First-principles data

Compound & Symmetry & Functional & Plasma energy in r2SCAN, with any correction for spin-orbit coupling [eV] \\
\hline
Sc$_{2}$ZrOs$_{2}$Cd intermetallic & P4/mmm & the bands' velocities (r2SCAN, with PBEsol's spin-orbit correction) & 3.74 \\